We ran TASK on N_O + H near the interface of amorphous HfO2 on amorphous InGa3Zn2O8 (in the amorphous InGa3Zn2O8, 2.3 Å away from interface 1) (remark: one site in one model; a metastable level in HSE06; the glass itself may hold the carrier; the same calculation in HSE06 missed its lab check) and found that its transition level above valence band of amorphous InGa3Zn2O8 (+2/+1) is 0.94 eV and its transition level above valence band of amorphous InGa3Zn2O8 (+1/0) is 0.41 eV.
When In on Al's site near the interface of amorphous Al2O3 on amorphous InGa3Zn2O8 (2.3 Å into the amorphous Al2O3 from interface 2, at a site bonded to 4 O) is calculated with r²SCAN (remark: one site in one model; the glass itself may hold the carrier; involves a charge at which the stack's own anions bond to each other; the same calculation in HSE06 missed its lab check), the transition level above valence band of amorphous InGa3Zn2O8 (+2/0) is 0.33 eV.